{"formula": "amorphous HfO2 between Ti3AlC(001) electrodes", "case": "Al atom (bonded to 1 C at 2.17 Å, 5 Ti at 2.90 to 3.06 Å and 1 Hf at 3.33 Å; bonded to the added C; in the electrode's outer plane) at C on O's site (0.4 Å outside the electrode's outer plane) in a stack", "xc": "r2SCAN", "remark": "one small model of the interface; includes a wider rearrangement of the stack; atoms move off their sites; the stack's own moments are left out", "Bader atomic charge QB(Al) in the electronic ground state [e]": -0.35}
{"formula": "amorphous Ga-Zn-O with Ga:Zn = 1:1", "case": "Ga atom (bonded to 5 O; 2.57 Å from the defect) at interstitial H (charge +1; as a hydroxyl; nearest metals Zn at 2.3 Å, Ga at 2.6 Å, Ga at 2.6 Å, Zn at 2.6 Å and Zn at 2.7 Å)", "xc": "r2SCAN", "remark": "such values missed their lab check; a learned potential made the glass", "quadrupole interaction constant C_Q of the ⁷¹Ga nucleus [MHz]": 14.3, "EFG asymmetry parameter η": 0.84}
{"formula": "CH2CHCH* → CHCHCH* + H* on Al/Cu-terminated η2-CuAl(001) (axes b < c < a)", "xc": "optB88-vdW//rev-vdW-DF2", "remark": "not checked against measurements", "energy of reaction with all species adsorbed separately [eV]": 0.29}
{"formula": "bare Al(111) substrate", "case": "ordered monolayer of the thiol C2H6S (R-SH → RS* + ½ H2, R = ethyl), 4.15 molecules/nm², 2 per cell", "xc": "optB88-vdW on rev-vdW-DF2 geometries", "remark": "not checked against measurements; a thicker slab binds a little more weakly", "ΔE_rxn per molecule (vs uncoated surface + gas, negative if favourable) [eV]": -1.35}
{"formula": "wurtzite AlN", "case": "germanium dopant on an aluminum site neighboring a lithium dopant on an aluminum site (Ge_Al–Li_Al), charge +1, spin 1, about C1 symmetry, nucleus: N with 3 Al at 1.89 to 1.92 Å and 1 Li at 2.17 Å, with the most spin", "xc": "HSE06", "remark": "the ground state is unsure", "¹⁴N HFC principal value Aii (lowest in magnitude) [MHz]": -7.84, "intermediate-magnitude principal value of the ¹⁴N hyperfine tensor [MHz]": -8.14, "principal ¹⁴N hyperfine coupling constant of largest magnitude [MHz]": 45.4, "core contribution to A_iso(¹⁴N) [MHz]": -17.5}
{"formula": "α-quartz SiO2", "case": "germanium dopant on a silicon site neighboring a magnesium dopant on a silicon site (Ge_Si–Mg_Si), most stable geometry for each charge state", "xc": "HSE06", "remark": "not checked against measurements", "defect relaxation volume in charge state -2 at EF = E_VBM [Å^3]": 17.3, "trace of the relaxation volume tensor for q = -2, EF at the CBM [Å^3]": -16.4, "strain derivative of the defect formation energy, dE_f/dε, for biaxial tension in the (001) plane, q = -2, EF at the VBM [meV/%]": -82, "minimum ∂E_form/∂ε over orientations, uniaxial tension along [100] with lateral relaxation, charge state -2, Fermi level at Ev [meV/%]": -57, "max. dE_f/dε over orientations (uniaxial stress ∥ [100], tensile ε > 0, q = -2, EF = E_VBM) [meV/%]": -8}
{"formula": "wurtzite ZnO with Na on 16.7% of the cation sites and Y on 16.7% of the cation sites", "case": "stress-free, one quasi-random Zn32Na8Y8O48 cell", "xc": "r2SCAN+rVV10", "remark": "not checked against measurements", "a-axis lattice constant [Å]": 3.389, "unit-cell dimension along the c axis [Å]": 5.145}
{"formula": "clean h-La2O3(0001)", "case": "reaction LaCl3(CO)2* + 3 H* (on O) → La vacancy holding 3 H + LaCl3(CO)2(g) at a top La atom (originally bonded to 6 O), lateral cell area of 1.20 nm²", "xc": "HSE06-D3(BJ)//r2SCAN+rVV10", "remark": "not checked against measurements; a state may be metastable; the last uptake includes an O atom's return to its site", "energy cost of releasing the etch product from the surface into the gas phase [eV]": 4.93}